Calculated properties

r²SCAN+rVV10 gives antipolar orthorhombic (Pbca) ZrO2 (clamped to the polar phase's (101) plane at +1% biaxial strain, in its own lowest orientation) a mean Bader charge on Zr atoms of 2.69 e and a mean Bader charge on O atoms of -1.35 e.

r²SCAN+rVV10 predicts that the tetragonal polymorph of ZrO2 (P42/nmc) with cerium replacing 12.5% of the host cations (clamped to the polar phase's (111) plane at 0% biaxial strain, in its own lowest orientation, one quasi-random Zr28Ce4O64 cell) has a mean Bader charge on Zr atoms of 2.69 e.